Simulation summary

- Sr₄Pt₂Au [R3̄m], (101̄1) facet, 8.8 Å slab: DFT (LDA) E_vac − EF 2.7 eV